Computed values

IrPt (P4/mmm); PET-OMAD-S (machine-learned potential); shear sound speed (polycrystalline): 2.546 km/s; Debye temperature from elastic wave velocities: 346.6 K